formula  symmetry  theory  remark  reaction energy for O2 evolution [eV per molecule]
IrLaBaLiO6  F-43m, No. 216  r2SCAN  the crystal is unstable  1.04